Calculated properties

* BaSe2Sr3Te2(001) (P4/nmm): learned potential, on a structure that it relaxed and DFT didn't adsorption energy of O by a learned potential, on a structure that it relaxed and DFT didn't 1.76 eV, adsorption energy of S by a learned potential, on a structure that it relaxed and DFT didn't 0.30 eV, adsorption energy of O less that of S by a learned potential, on a structure that it relaxed and DFT didn't 1.45 eV
* α-domeykite (tricopper arsenide), (110) facet: learned potential, on a structure that it relaxed and DFT didn't adsorption energy of O by a learned potential, on a structure that it relaxed and DFT didn't 1.32 eV
* Ge8Mn11(100) (Pnma), slab: large: learned potential, on a structure that it relaxed and DFT didn't adsorption energy of O by a learned potential, on a structure that it relaxed and DFT didn't -0.72 eV
* Ag4GaPt4(001) (C2/m): learned potential, on a structure that it relaxed and DFT didn't adsorption energy of O by a learned potential, on a structure that it relaxed and DFT didn't 1.87 eV
* Ge3Ir2(0001) (P6_3/mmc), slab: large: learned potential, on a structure that it relaxed and DFT didn't adsorption energy of O by a learned potential, on a structure that it relaxed and DFT didn't 1.16 eV, adsorption energy of CO by a learned potential, on a structure that it relaxed and DFT didn't -0.64 eV, adsorption energy of O less that of CO by a learned potential, on a structure that it relaxed and DFT didn't 1.80 eV
* AgAuNiPt2(010) (Cmmm), slab: large: learned potential, on a structure that it relaxed and DFT didn't adsorption energy of O by a learned potential, on a structure that it relaxed and DFT didn't 2.71 eV, adsorption energy of OOH by a learned potential, on a structure that it relaxed and DFT didn't 4.44 eV, adsorption energy of O less that of OOH by a learned potential, on a structure that it relaxed and DFT didn't -1.73 eV
* Hg2Ru6Ta11(001) (I4/mmm): learned potential, on a structure that it relaxed and DFT didn't adsorption energy of O by a learned potential, on a structure that it relaxed and DFT didn't 1.99 eV
* KN16Si8TiW3(0001) (P-6m2): learned potential, on a structure that it relaxed and DFT didn't adsorption energy of O by a learned potential, on a structure that it relaxed and DFT didn't 1.16 eV